{"formula": "a-InGaZnO4 (cooling rate 270 K/ps)", "case": "In atom (bonded to 5 O at 2.02 to 2.24 Å), defect-free, quenched sample 2", "xc": "r2SCAN with semicore states", "remark": "such values missed their lab check, which had only other elements; a learned potential made the glass", "QCC C_Q for In-115 [MHz]": 140}